HSE06 run on o-HfO2 in Pca21, defect pair of Si on the Hf site and Ti on the Hf site (remark: Si_Hf–Ti_Hf(-4) may not be converged) finished: pairing energy (Si_Hf²⁻ + Ti_Hf²⁻ → (Si_Hf–Ti_Hf)⁴⁻, > 0 is attractive) = -0.34 eV
HSE06 run on monoclinic ZrO2 in P21/c, Ga on Zr's site next to Si on Zr's site finished: pairing energy (Fermi energy at mid-gap, > 0 is attractive) = 0.71 eV, pairing energy (neutral pair from neutral constituents, > 0 is attractive) = 0.96 eV